First-principles data

We ran VASP (PBE-TS) on ATO-framework SiO2 at T = 390 K and P = 4 bar (Xe alone) and found that its barrier to molecular transport through the crystal is 0.661 RT and its log10 of the Henry coefficient KH in mol/(kg bar) is 0.945.